DFT results

## quartz (silicon dioxide) [P3221], pair made of Ga on the Si site and Zr on the Si site (GaSi–ZrSi), total magnetic moment 2 μB for q = +1 and 1 μB for q = 0, metastable configuration at q = +1
HISS results
remark: the same atoms are lower as another defect; from an extrapolated curve; such values missed their lab check
E(q = +1, Req of q = 0) − E(q = +1, Req of q = +1): 1.34 eV
dimensionless Huang–Rhys coupling constant S for the defect relaxing in charge state +1 from its charge 0 geometry: 41

## monoclinic hafnia [P21/c], pair made of N on the O site and an O vacancy (NO–VO), 3-fold Hf-coordinated O site (mean distance 2.08 Å) and 3-fold Hf-coordinated O site (mean distance 2.08 Å), total magnetic moment 0 μB for q = +3 and 1 μB for q = +2, metastable configuration for q = +2
DFT-r2SCAN results
remark: one charge is never the lowest (negative U); such values missed their lab check
E(q = +3, Req of q = +2) − E(q = +3, Req of q = +3): 1.16 eV
dimensionless Huang–Rhys coupling constant S for the defect relaxing in charge state +3 from its charge +2 geometry: 40
ħΩ (charge +3, +3/+2 configuration coordinate): 24 meV
E(q = +2, Req of q = +3) − E(q = +2, Req of q = +2): 1.10 eV
dimensionless Huang–Rhys coupling constant S for the defect relaxing in charge state +2 from its charge +3 geometry: 37
ħΩ (charge +2, +3/+2 configuration coordinate): 24 meV

## 3C-silicon carbide, Cl on the C site (ClC), μ_tot(q = +2) = 1 μB, μ_tot(q = +1) = 0 μB
DFT-r2SCAN results
remark: such values missed their lab check
E(q = +2, Req of q = +1) − E(q = +2, Req of q = +2): 0.12 eV
dimensionless Huang–Rhys coupling constant S for the defect relaxing in charge state +2 from its charge +1 geometry: 1.3
ħΩ (charge +2, +2/+1 configuration coordinate): 68 meV
E(q = +1, Req of q = +2) − E(q = +1, Req of q = +1): 0.12 eV
dimensionless Huang–Rhys coupling constant S for the defect relaxing in charge state +1 from its charge +2 geometry: 1.2
ħΩ (charge +1, +2/+1 configuration coordinate): 66 meV